Task: estimate the PBEsol ΔSCF on r2SCAN+rVV10 geometries result for an O atom (in a molecule with no bond to the surface; bonded to C and Si; accepting an H bond from O; one of 3 alike) of intact adsorbed SiMe(OMe)3 on α-cristobalite SiO2(101) with 4.9 single silanols per nm² (coverage 0.61 per nm²) (remark: its lab check passed, but had no case like this).
Answer: O 1s core ionization energy (relative to the vacuum level of the surface with no adsorbate, calibrated using one experimental peak) 538.72 eV and O 1s chemical shift referenced to the substrate's own O 1s line 0.78 eV

Q: What does r2SCAN ΔSCF give for an added O atom (bonded to 3 W at 2.07 to 2.19 Å and 2 Hf at 2.28 to 2.78 Å; 1.3 Å outside the electrode's outer plane) at interstitial O (1.3 Å outside the electrode's outer plane) in a stack of metal-insulator-metal stack (monoclinic HfO2(010), W(110) electrodes, O excess of 5.6 atoms/nm²) (remark: atoms' shifts narrowly missed their lab check; one small model of the interface; the oxide's binding energies are probably too high)?
A: The Fermi-level-referenced O 1s binding energy (calibrated with one measured line) is 531.10 eV.

Q: What does r2SCAN ΔSCF on r2SCAN+rVV10 geometries give for an O atom (bonded to H and C, and to Al of the surface; accepting an H bond from O, donating an H bond to O) of intact adsorbed EtOH on α-Al2O3 with a hydroxylated (1-102) facet carrying terminal OH at 4.1 nm⁻² and bridged OH at 4.1 nm⁻² (adsorption density 0.82 nm⁻²)?
A: The O 1s core ionization energy (relative to the vacuum level of the surface with no adsorbate, calibrated using one experimental peak) is 538.28 eV, the O 1s chemical shift referenced to the substrate's own O 1s line is 2.46 eV, the initial-state term of ΔEB(O 1s) relative to the substrate line is 1.89 eV and the final-state component of the O 1s CLS (referenced to the substrate line) is 0.57 eV.

Q: What does r2SCAN ΔSCF on r2SCAN+rVV10 geometries give for an O atom (bonded to C and Si, and to Cu of the surface) of intact adsorbed Si(OEt)4 on bare Cu(111) surface (adsorption density 0.67 nm⁻²) (remark: its lab check passed, but had no case like this)?
A: The O 1s BE (vs. EF, one-point calibration to experiment) is 532.69 eV.

Q: What does PBEsol ΔSCF on r2SCAN+rVV10 geometries give for a surface O atom (bonded to 2 Hf, and to Hf of the adsorbate; accepting an H bond from O; 0.2 Å below the adsorbate-free surface's top heavy atom) beside intact adsorbed HfCp(NMe2)3 on hydroxylated monoclinic HfO2(001), with 7.6 bridging OH per nm² (coverage 0.95 per nm²) (remark: its lab check passed, but had no case like this; partly dissociated, with a bond stretched by over 18%; at best metastable, as a reacted form is lower)?
A: The O 1s core ionization energy (relative to the vacuum level of the surface with no adsorbate, calibrated using one experimental peak) is 535.33 eV and the O 1s chemical shift referenced to the substrate's own O 1s line is -0.07 eV.

Task: estimate the PBEsol ΔSCF on r2SCAN+rVV10 geometries result for an O atom (bonded to C; O-C 1.16 Å) of intact adsorbed dicobalt hexacarbonyl tert-butylacetylene on clean Ge(100)-p(2×2) with buckled dimers (adsorption density 0.78 nm⁻²) (remark: its lab check passed, but had no case like this; partly dissociated, with a bond stretched by over 18%).
Answer: O 1s core ionization energy (relative to the vacuum level of the surface with no adsorbate, calibrated using one experimental peak) 537.02 eV

Q: What does r2SCAN ΔSCF give for an O atom (bonded to 2 Si at 1.63 Å and 1 La at 2.71 Å; bonded to the added La; 4.5 Å into the amorphous SiO2 from the electrode's outer plane) at La on Si's site (3.0 Å into the amorphous SiO2 from the electrode's outer plane) in a stack of sandwich of non-crystalline SiO2 between tungsten (110) slabs enriched in oxygen by 1.8 atoms per nm² (remark: atoms' shifts narrowly missed their lab check; one small model of the interface; the stack has a lower, rebuilt form; includes a wider rearrangement of the stack; atoms move off their sites; the oxide's binding energies are probably too high)?
A: The Fermi-level-referenced O 1s binding energy (calibrated with one measured line) is 533.50 eV.

Task: estimate the RPBE ΔSCF on r2SCAN+rVV10 geometries result for an O atom (bonded to H and C, and to Mo of the surface) of intact adsorbed 2,2,6,6-tetramethyl-3,5-heptanedione (enol) on bare Mo(110) (coverage 0.65 per nm²) (remark: its lab check passed, but had no case like this).
Answer: O 1s BE (vs. EF, one-point calibration to experiment) 533.52 eV